Crystal  Space group  Case  Theory  Electron affinity [eV]
Li₇NbO₆  R3  (112̄6) face, O termination above LiO, from the bulk band edges  HSE06  0.7